{"formula": "TaMoS3Te", "sg": "P3m1, #156", "case": "neutral missing Te atom, 24-atom supercell, referenced to the pure elements", "xc": "LDA", "remark": "doubtful: it includes the strain energy of another functional's geometry", "energy of formation [eV]": 2.50}